Computed values

* L12-ordered Au3Cu, +2% axial strain in the [001] direction: PBEsol (remark: without LO-TO splitting) highest optical phonon frequency at Γ 168 cm⁻¹